First-principles data

bare Al(111), surface Al atom (bonded to 9 Al, and to Cl of the adsorbate; 0.1 Å above the adsorbate-free surface's top heavy atom) beside the adsorbed product of the step BCl3 → BCl2* + Cl*, coverage 0.91 per nm²
functional: r2SCAN+rVV10
remark: the product may have lower forms
shortest Al-Al bond distance: 2.76 Å
d_max(Al–Al): 2.95 Å
Al–Cl bond length to the adsorbate: 2.44 Å